DFT results

[Co(C₃H₄N₂)(H₂O)₅]³⁺ dissolved in water, octahedral, singlet, ligand bound by 1 ring N, protonated at ring N; ligand, in any protonation state: pyrazole
functional: B3LYP-D4/C-PCM with 12 explicit outer waters
average distance from cobalt to the nitrogen donor in the ligand's ring: 1.919 angstrom
⟨r(Co–OH2)⟩: 1.922 angstrom
number of solute–outer water hydrogen bonds with the solute as donor: 10
number of solute–outer water hydrogen bonds with the solute as acceptor: 0.00